Q: What does MACE-MPA-0 (machine-learned potential) give for V7Cr6 (R-3m) ((0001) plane strained biaxially by +4.5%)?
A: The strain energy is 40.40 meV atom⁻¹ and the mean in-plane stress σ∥ (positive = tensile) is 10.56 GPa.